Calculated properties

HSE06 + SOC gives holes in Hg2P2O7·2H2O (space group P-1) (remark: The holes are so heavy that they may hop rather than move in bands, which the calculation assumes) a highest power factor over relaxation time (300 K) of 6.9 ×10¹⁰ W/(m K² s), a highest power factor over relaxation time (600 K) of 6.7 ×10¹⁰ W/(m K² s) and a highest power factor over relaxation time (900 K) of 6.5 ×10¹⁰ W/(m K² s). HSE06 + SOC gives CB electrons in BiInS2 (space group C2/m) a Seebeck coefficient at 600 K (doping 1e+18 per cm³) of 26 μV/K, a Seebeck coefficient at 600 K (doping 1e+19 per cm³) of 25 μV/K, a Seebeck coefficient at 600 K (doping 1e+20 per cm³) of 12 μV/K and a Seebeck coefficient at 600 K (doping 1e+21 per cm³) of -63 μV/K. r2SCAN+rVV10 gives Ag2MnInSe4 (space group I-4) (300 K) a cubic forces at classical thermal displacements percent of harmonic of 26, a four phonon percent of heat carrying phonons scattering of 35 and a tunnelling percent of conductivity of 11. r²SCAN gives CrB4 (space group Pnnm) a mean linear thermal expansion (1000 K) of 8.7 ppm/K and a mean linear thermal expansion (1300 K) of 9.0 ppm/K. HSE06 + SOC gives holes in BPSe4 (space group I-4) a Seebeck coefficient at 900 K (doping 1e+18 per cm³) of 594 μV/K, a Seebeck coefficient at 900 K (doping 1e+19 per cm³) of 398 μV/K, a Seebeck coefficient at 900 K (doping 1e+20 per cm³) of 223 μV/K and a Seebeck coefficient at 900 K (doping 1e+21 per cm³) of 126 μV/K. r2SCAN+U predicts that gadolinium ferrite (space group Pnma) (600 K) has a frequency below which heat is carried (50%) of 62 cm-1 and a frequency below which heat is carried (90%) of 258 cm-1. r²SCAN gives KSbO2 (space group C2/c) a vibrational free energy (50 K) of 48 meV/atom, a vibrational free energy (100 K) of 45 meV/atom, a vibrational free energy (200 K) of 28 meV/atom, a vibrational free energy (298 K) of 3 meV/atom, a vibrational free energy (600 K) of -113 meV/atom and a vibrational free energy (1000 K) of -325 meV/atom. r2SCAN+rVV10 predicts that La3MnAlSe7 (space group P63) has a highest phonon frequency of 403 cm-1, a highest longitudinal phonon frequency at gamma of 398 cm-1, a mean phonon frequency of 143 cm-1, a Debye temperature of the mean phonon frequency of 274 K, a widest phonon gap of 134 cm-1 and a zero point energy of 26.6 meV/atom.